First-principles data

NiPt<sub>2</sub>Si<sub>4</sub> (R-3m, No. 166) by r2SCAN meta-GGA => volume 14.9 Å³ per atom
Sr<sub>2</sub>AlNbO<sub>6</sub> (strontium aluminum niobate) (Fm-3m, No. 225), Pb on the Al site (Pb<sub>Al</sub>), 1 in 4 by HSE06 hybrid DFT => computed widest gap near the Fermi level 2.668 eV, computed gap between filled and empty levels 0.000 eV
CdSSe<sub>4</sub>Zn<sub>4</sub> (I-4m2, No. 119), neutral Zn vacancy (V<sub>Zn</sub>) (next to 4 Se), 30-atom cell by r2SCAN meta-GGA => mean outward shift of the defect site's first shell of neighbours -0.113 Å, largest shift of a host atom 0.144 Å
CdPbS<sub>4</sub>Sn<sub>2</sub> (Pm, No. 6) by rVV10 (remark: doubtful) => computed widest gap near the Fermi level 0.306 eV, computed gap between filled and empty levels 0.306 eV
AgCuGa4 (P4/mmm) by r2SCAN meta-GGA => formation energy -0.02 eV per atom
GaIn<sub>6</sub>Sb<sub>7</sub> (C2/m, No. 12), Sn on the In site (Sn<sub>In</sub>) (site 1 of 3), 1 in 18 by r2SCAN meta-GGA => substitution energy 0.16 eV
epsilon-InSe (P-6m2), Mn substituting for In (site 1 of 2), 1 in 16 by DFT-LDA => net spin moment of the cell 4 μB, largest spin moment on one atom 4.366 μB
Ca2SnTe3 (P-3m1), (11-20) surface, 4.5 Å film by DFT (PBEsol) => electron affinity 2.71 eV
NiPdPt<sub>2</sub>Zr<sub>4</sub> (Pm, No. 6) by r2SCAN meta-GGA => density of states within about 0.4 eV of the Fermi level 0.739 states/eV per atom, shear modulus (Hill average) 41.56 GPa, Young's modulus (Hill average) 114.8 GPa, energy of mixing from Zr2PtPd and Zr2PtNi in the Pmn21 structure 0.425 meV/atom, Poisson's ratio (Hill average) 0.382, longitudinal speed of sound in a polycrystal 4.584 km/s
AuBaSn<sub>3</sub> (I4mm, No. 107), (100) surface plane, 7.5 Å film by DFT (PBEsol) => surface energy 0.57 J/m²
FeIn2Se4 (I-42m) by DFT (PBEsol) => formation energy -0.34 eV per atom
L12 Pd<sub>3</sub>Ti, Sc on the Ti site (Sc<sub>Ti</sub>), 1 in 8 by HSE06 hybrid DFT => substitution energy -1.61 eV